DFT results

When substitutional C on the As site at the Al-core 90° Shockley partial in cubic aluminum arsenide (space group F-43m, No. 216) (Burgers vector 1/6⟨112⟩, line along ⟨110⟩, glide plane (111), core structure: glide set, with the double-period reconstruction, one defect per 16.1 Å of line) is calculated with HSE06 on r2SCAN geometries (remark: not checked against measurements; includes the potential of a charged line, which depends on the cell), the +1/0 charge-state transition energy at the dislocation core, referenced to the bulk valence band edge is 1.38 eV and the 0/-1 charge-state transition energy at the dislocation core, referenced to the bulk valence band edge is 1.41 eV.
We ran r²SCAN on Ni interstitial at the Ga-core 30° Shockley partial dislocation in cubic gallium(III) phosphide (space group F-43m, No. 216) (Burgers vector 1/6⟨112⟩, line along ⟨110⟩, glide plane (111), core structure: glide set, with its core atoms paired along the line, one defect per 15.4 Å of line) (remark: not checked against measurements) and found that its +2/0 charge-state transition energy at the dislocation core, referenced to the bulk valence band edge is 0.49 eV and its ε(+1/0) − E_VBM in the bulk is 0.22 eV.
When Si-site Ru impurity at the 90-degree Shockley partial dislocation in cubic silicon (space group Fd-3m, No. 227) (Burgers vector 1/6⟨112⟩, line along ⟨110⟩, glide plane (111), core structure: glide set, with the single-period reconstruction, one defect per 15.4 Å of line) is calculated with r²SCAN (remark: not checked against measurements), the 0/-1 charge-state transition energy at the dislocation core, referenced to the bulk valence band edge is 0.34 eV.
When Sn on Zn's site at the perfect basal screw dislocation in ZnO (space group P63mc) (Burgers vector 1/3⟨11-20⟩, line along ⟨11-20⟩, core structure: shuffle set, in the middle of a six-membered ring, one defect per 12.9 Å of line) is calculated with r²SCAN (remark: not checked against measurements), the ε(+2/+1) − E_VBM in the bulk is 1.22 eV.
We ran r²SCAN on interstitial H at the Sb core of the 90° Shockley partial in GaSb (space group F-43m) (Burgers vector 1/6⟨112⟩, line along ⟨110⟩, glide plane (111), core structure: glide set, with the double-period reconstruction, one defect per 17.3 Å of line) (remark: not checked against measurements) and found that its ε(+1/-1) − E_VBM in the bulk is 0.31 eV.
When substitutional C on the P site at the In-core 90° Shockley partial in cubic indium(III) phosphide (space group F-43m, No. 216) (Burgers vector 1/6⟨112⟩, line along ⟨110⟩, glide plane (111), core structure: glide set, with the double-period reconstruction, one defect per 16.7 Å of line) is calculated with r²SCAN (remark: not checked against measurements; includes the potential of a charged line, which depends on the cell), the +1/-1 charge-state transition energy at the dislocation core, referenced to the bulk valence band edge is 0.92 eV.
We ran HSE06 on r2SCAN geometries on Au substituting for Ge at an undissociated screw dislocation in cubic germanium (space group Fd-3m, No. 227) (Burgers vector 1/2⟨110⟩, line along ⟨110⟩, core structure: glide set, reconstructed with a double period, one defect per 16.1 Å of line) (remark: not checked against measurements; an electronic state is unsure) and found that its ε(-2/-3) − E_VBM in the bulk is 0.77 eV.
When oxygen on the antimony sublattice at the Sb-core 30° Shockley partial dislocation in cubic aluminum antimonide (space group F-43m, No. 216) (Burgers vector 1/6⟨112⟩, line along ⟨110⟩, glide plane (111), core structure: glide set, with its core atoms paired along the line, one defect per 17.5 Å of line) is calculated with r²SCAN (remark: not checked against measurements), the ε(+1/-1) − E_VBM in the bulk is 0.53 eV.
We ran r²SCAN on antimony on the arsenic sublattice at the As-core 90° Shockley partial dislocation in cubic gallium(III) arsenide (space group F-43m, No. 216) (Burgers vector 1/6⟨112⟩, line along ⟨110⟩, glide plane (111), core structure: glide set, with the double-period reconstruction, one defect per 16.0 Å of line) (remark: not checked against measurements) and found that its 0/-2 charge-state transition energy at the dislocation core, referenced to the bulk valence band edge is 0.68 eV and its -2/-3 charge-state transition energy at the dislocation core, referenced to the bulk valence band edge is 0.72 eV.
We ran HSE06 on r2SCAN geometries on O dopant at an C lattice site, 1/2⟨110⟩{001} Lomer edge dislocation, in cubic carbon (space group Fd-3m, No. 227) (Burgers vector 1/2⟨110⟩, line along ⟨110⟩, glide plane (001), core structure: 5/7 ring, one defect per 10.1 Å of line) (remark: not checked against measurements; the crystal between the cell's cores is strongly sheared) and found that its ε(+2/+1) − E_VBM in the bulk is 0.30 eV, its ε(+1/0) − E_VBM in the bulk is 2.06 eV, its ε(0/-1) − E_VBM in the bulk is 4.11 eV and its ε(-1/-2) − E_VBM in the bulk is 5.13 eV.